Calculated properties

Crystal  Symmetry  Method  Result
Ti3RhC2  P6_3/mmc  DFT (r2SCAN)  Ti 3d partial density of states at the Fermi level per eV per Ti atom 0.35; Rh 4d partial density of states at the Fermi level per eV per Rh atom 0.43; C 2p partial density of states at the Fermi level per eV per C atom 0.041
SrAg4Bi2  R-3m  DFT (r2SCAN)  Sr 4d partial density of states at the Fermi level per eV per Sr atom 0.26; Ag 4d partial density of states at the Fermi level per eV per Ag atom 0.017; Bi 6s partial density of states at the Fermi level per eV per Bi atom 0.007; Bi 6p partial density of states at the Fermi level per eV per Bi atom 0.18
CoCu14Ga  Amm2  DFT (r2SCAN)  Co 3d partial density of states at the Fermi level per eV per Co atom 0.91; Cu 3d partial density of states at the Fermi level per eV per Cu atom 0.10; Ga 4s partial density of states at the Fermi level per eV per Ga atom 0.077; Ga 4p partial density of states at the Fermi level per eV per Ga atom 0.35
Zr2Al  Cmcm  DFT (r2SCAN)  Zr 4d partial density of states at the Fermi level per eV per Zr atom 1.00; Al 3p partial density of states at the Fermi level per eV per Al atom 0.29
ZrTe2  P63mc  r2SCAN+rVV10  Zr 4d partial density of states at the Fermi level per eV per Zr atom 0.41; Te 5s partial density of states at the Fermi level per eV per Te atom 0.005; Te 5p partial density of states at the Fermi level per eV per Te atom 0.098
VPd2Cu2  C2/m  DFT (r2SCAN)  V 3d partial density of states at the Fermi level per eV per V atom 1.06; Pd 4d partial density of states at the Fermi level per eV per Pd atom 0.22; Cu 3d partial density of states at the Fermi level per eV per Cu atom 0.072
Na3PaPu2Se6  C2/m  r2SCAN+rVV10  Pa 6d partial density of states at the Fermi level per eV per Pa atom 0.30; Pa 5f partial density of states at the Fermi level per eV per Pa atom 0.77; Pu 6d partial density of states at the Fermi level per eV per Pu atom 0.16; Pu 5f partial density of states at the Fermi level per eV per Pu atom 3.39; Se 4p partial density of states at the Fermi level per eV per Se atom 0.027
Ba2Sr2Fe4O11  Cmmm  r2SCAN+U  Ba 5d partial density of states at the Fermi level per eV per Ba atom 0.002; Sr 4d partial density of states at the Fermi level per eV per Sr atom 0.004; Fe 3d partial density of states at the Fermi level per eV per Fe atom 0.11; O 2p partial density of states at the Fermi level per eV per O atom 0.11
V12Zn3Ge  Pmmm  DFT (r2SCAN)  V 3d partial density of states at the Fermi level per eV per V atom 1.04; Zn 3d partial density of states at the Fermi level per eV per Zn atom 0.033; Ge 4s partial density of states at the Fermi level per eV per Ge atom 0.021; Ge 4p partial density of states at the Fermi level per eV per Ge atom 0.16
Mn2Co2NiRhGa2  P-4m2  DFT (r2SCAN)  Mn 3d partial density of states at the Fermi level per eV per Mn atom 0.36; Co 3d partial density of states at the Fermi level per eV per Co atom 0.40; Ni 3d partial density of states at the Fermi level per eV per Ni atom 0.19; Rh 4d partial density of states at the Fermi level per eV per Rh atom 0.43; Ga 4s partial density of states at the Fermi level per eV per Ga atom 0.022; Ga 4p partial density of states at the Fermi level per eV per Ga atom 0.19
CsK2(CO3)2  C2/m  DFT (r2SCAN)  C 2p partial density of states at the Fermi level per eV per C atom 0.001; O 2p partial density of states at the Fermi level per eV per O atom 1.15
Sr3Co4Ge4  I-43m  DFT (r2SCAN)  Sr 4d partial density of states at the Fermi level per eV per Sr atom 0.16; Co 3d partial density of states at the Fermi level per eV per Co atom 0.41; Ge 4s partial density of states at the Fermi level per eV per Ge atom 0.008; Ge 4p partial density of states at the Fermi level per eV per Ge atom 0.15
Ca3Fe2Sn7  Cmmm  DFT (r2SCAN)  Ca 3d partial density of states at the Fermi level per eV per Ca atom 0.28; Fe 3d partial density of states at the Fermi level per eV per Fe atom 1.14; Sn 5s partial density of states at the Fermi level per eV per Sn atom 0.052; Sn 5p partial density of states at the Fermi level per eV per Sn atom 0.36
Cr3MnB4  Pmm2  DFT (r2SCAN)  Cr 3d partial density of states at the Fermi level per eV per Cr atom 0.97; Mn 3d partial density of states at the Fermi level per eV per Mn atom 0.60; B 2p partial density of states at the Fermi level per eV per B atom 0.066
Sc2HfRh5Si2  P4/mbm  DFT (r2SCAN)  Sc 3d partial density of states at the Fermi level per eV per Sc atom 0.37; Hf 5d partial density of states at the Fermi level per eV per Hf atom 0.28; Rh 4d partial density of states at the Fermi level per eV per Rh atom 0.25; Si 3p partial density of states at the Fermi level per eV per Si atom 0.21
TiSn  Pnma  DFT (r2SCAN)  Ti 3d partial density of states at the Fermi level per eV per Ti atom 0.54; Sn 5s partial density of states at the Fermi level per eV per Sn atom 0.004; Sn 5p partial density of states at the Fermi level per eV per Sn atom 0.047
AgSnSe  P2_1/c  r2SCAN+rVV10  Ag 4d partial density of states at the Fermi level per eV per Ag atom 0.041; Sn 5s partial density of states at the Fermi level per eV per Sn atom 0.067; Sn 5p partial density of states at the Fermi level per eV per Sn atom 0.21; Se 4p partial density of states at the Fermi level per eV per Se atom 0.10
Nb2CoRh5  Amm2  DFT (r2SCAN)  Nb 4d partial density of states at the Fermi level per eV per Nb atom 0.38; Co 3d partial density of states at the Fermi level per eV per Co atom 0.50; Rh 4d partial density of states at the Fermi level per eV per Rh atom 0.50
Ca4Zn3Ge  R-3m  DFT (r2SCAN)  Ca 3d partial density of states at the Fermi level per eV per Ca atom 0.62; Zn 3d partial density of states at the Fermi level per eV per Zn atom 0.006; Ge 4s partial density of states at the Fermi level per eV per Ge atom 0.021; Ge 4p partial density of states at the Fermi level per eV per Ge atom 0.54
alpha-thorium  -  DFT (r2SCAN)  Th 6d partial density of states at the Fermi level per eV per Th atom 0.65; Th 5f partial density of states at the Fermi level per eV per Th atom 0.36
Zr2Ni6Ge  P-3m1  DFT (r2SCAN)  Zr 4d partial density of states at the Fermi level per eV per Zr atom 0.61; Ni 3d partial density of states at the Fermi level per eV per Ni atom 0.61; Ge 4s partial density of states at the Fermi level per eV per Ge atom 0.038; Ge 4p partial density of states at the Fermi level per eV per Ge atom 0.40
SrAgAl3  Cmcm  DFT (r2SCAN)  Sr 4d partial density of states at the Fermi level per eV per Sr atom 0.40; Ag 4d partial density of states at the Fermi level per eV per Ag atom 0.052; Al 3p partial density of states at the Fermi level per eV per Al atom 0.33
SrAg2ZnGa  Imm2  DFT (r2SCAN)  Sr 4d partial density of states at the Fermi level per eV per Sr atom 0.46; Ag 4d partial density of states at the Fermi level per eV per Ag atom 0.050; Zn 3d partial density of states at the Fermi level per eV per Zn atom 0.010; Ga 4s partial density of states at the Fermi level per eV per Ga atom 0.045; Ga 4p partial density of states at the Fermi level per eV per Ga atom 0.84
MgRuRhGe  F-43m  DFT (r2SCAN)  Ru 4d partial density of states at the Fermi level per eV per Ru atom 0.54; Rh 4d partial density of states at the Fermi level per eV per Rh atom 0.23; Ge 4s partial density of states at the Fermi level per eV per Ge atom 0.025; Ge 4p partial density of states at the Fermi level per eV per Ge atom 0.15